GdBiO4 (space group C2/c) | r2SCAN and PBEsol | position of the strongest infrared absorption band 472 cm-1 | absolute infrared intensity of the most intense band 766 km/mol | total IR intensity 4534 km/mol | highest polar longitudinal optical phonon frequency 627 cm-1
BaTe<sub>4</sub>O<sub>9</sub> (space group #15) | r2SCAN | position of the strongest infrared absorption band 248 cm-1 | absolute infrared intensity of the most intense band 2054 km/mol | total IR intensity 12277 km/mol | highest polar longitudinal optical phonon frequency 793 cm-1
Cs<sub>2</sub>ReCl<sub>6</sub> (cesium hexachlororhenate) (space group #225) | r2SCAN+rVV10 and HSE06 | position of the strongest infrared absorption band 300 cm-1 | absolute infrared intensity of the most intense band 614 km/mol | total IR intensity 843 km/mol | highest polar longitudinal optical phonon frequency 322 cm-1
MgZrIrIn (space group #216) | r2SCAN | position of the strongest infrared absorption band 128 cm-1 | absolute infrared intensity of the most intense band 1065 km/mol | total IR intensity 1430 km/mol | highest polar longitudinal optical phonon frequency 300 cm-1
orthorhombic silver aluminate | r2SCAN | position of the strongest infrared absorption band 847 cm-1 | absolute infrared intensity of the most intense band 360 km/mol | total IR intensity 2286 km/mol | highest polar longitudinal optical phonon frequency 911 cm-1
Na<sub>2</sub>Y<sub>2</sub>B<sub>2</sub>TeO<sub>10</sub> (space group #14) | r2SCAN | position of the strongest infrared absorption band 1377 cm-1 | absolute infrared intensity of the most intense band 2839 km/mol | total IR intensity 13022 km/mol | highest polar longitudinal optical phonon frequency 1463 cm-1
SrP<sub>2</sub>O<sub>6</sub> (strontium metaphosphate) (space group #14) | r2SCAN | position of the strongest infrared absorption band 863 cm-1 | absolute infrared intensity of the most intense band 1058 km/mol | total IR intensity 5578 km/mol | highest polar longitudinal optical phonon frequency 1355 cm-1
ZrV<sub>3</sub>O<sub>9</sub> (space group #9) | r2SCAN+U and HSE06 | position of the strongest infrared absorption band 746 cm-1 | absolute infrared intensity of the most intense band 2589 km/mol | total IR intensity 24575 km/mol | highest polar longitudinal optical phonon frequency 1018 cm-1
chloromagnesite (magnesium chloride) | r2SCAN+rVV10 and r2SCAN | position of the strongest infrared absorption band 254 cm-1 | absolute infrared intensity of the most intense band 548 km/mol | total IR intensity 680 km/mol | highest polar longitudinal optical phonon frequency 401 cm-1
PdAs2O6 (space group Pmna) | r2SCAN | position of the strongest infrared absorption band 790 cm-1 | absolute infrared intensity of the most intense band 1625 km/mol | total IR intensity 5163 km/mol | highest polar longitudinal optical phonon frequency 923 cm-1
Cs<sub>2</sub>Li<sub>2</sub>GeO<sub>4</sub> (space group #2) | r2SCAN | position of the strongest infrared absorption band 630 cm-1 | absolute infrared intensity of the most intense band 630 km/mol | total IR intensity 3945 km/mol | highest polar longitudinal optical phonon frequency 775 cm-1
B-type terbium(III) oxide | r2SCAN | position of the strongest infrared absorption band 284 cm-1 | absolute infrared intensity of the most intense band 864 km/mol | total IR intensity 4068 km/mol | highest polar longitudinal optical phonon frequency 626 cm-1